Simulation summary

* CoNiPtSi₃(11-20) surface [R3m, rhombohedral], 3.7 Å thick: PET-OMat-S (machine-learned potential) (remark: doubtful: the cells may differ in a second way, such as a distortion that only some of them made, so their differences needn't come from the stated change) surface energy 1.38 J/m2
* orthorhombic PdAu$_{4}$Al [Amm2, No. 38], (010)-oriented surface, 8.0-Å-thick slab: DFT (LDA) (remark: doubtful: it includes the strain energy of another functional's geometry) surface energy 1.61 J/m2
* hexagonal HfV$_{6}$Sn$_{6}$ [P6/mmm, No. 191], (10$\bar{1}$1)-oriented surface, 12.4-Å-thick slab: r2SCAN+rVV10+SOC (remark: doubtful: it includes the strain energy of another functional's geometry) surface energy 1.75 J/m2
* monoclinic ordered ScPtGa$_{1.5}$Al$_{0.5}$ [Cm, No. 8], (010)-oriented surface, 6.3-Å-thick slab: DFT-r2SCAN surface energy 1.70 J/m2
* Fe5PtPd3Ni [P4mm], (110) surface, 3.7 Å film: HSE03 (remark: doubtful: it includes the strain energy of another functional's geometry) surface energy 1.69 J/m2
* marrite (AgPbAsS$_{3}$), (001)-oriented surface, 10.8-Å-thick slab: DFT-r2SCAN surface energy 0.28 J/m2
* tetragonal MoRhPt [I4mm, No. 107], (110)-oriented surface, 9.7-Å-thick slab: r2SCAN+SOC surface energy 2.74 J/m2
* monoclinic ZrTa$_{2}$C$_{3}$ [C2/c, No. 15], (010)-oriented surface, 9.6-Å-thick slab: DFT-HSE06 (remark: doubtful: it includes the strain energy of another functional's geometry) surface energy 3.43 J/m2
* orthorhombic NbCoB$_{2}$ [Pnma, No. 62], (010)-oriented surface, 6.3-Å-thick slab: DFT-PBEsol surface energy 3.60 J/m2
* NiAs-type magnesium telluride, (11$\bar{2}$0)-oriented surface, 12.5-Å-thick slab: DFT-PBEsol surface energy 0.50 J/m2
* tetragonal Al$_{2}$MoO$_{6}$ [P4$_{2}$/mnm, No. 136], (100)-oriented surface, 4.5-Å-thick slab: DFT-r2SCAN surface energy 1.18 J/m2
* tetragonal Y$_{2}$NiN$_{2}$ [I4/mmm, No. 139], (110)-oriented surface, 9.7-Å-thick slab: r2SCAN+rVV10 surface energy 1.40 J/m2